{"formula": "TlBeAlO4", "sg": "Pnma", "xc": "the study of doping limits (r2SCAN, against HSE06's band edges)", "p-type pinning level E_pin − E_VBM [eV]": 0.96, "EC − EF at the n-type doping limit [eV]": -0.19}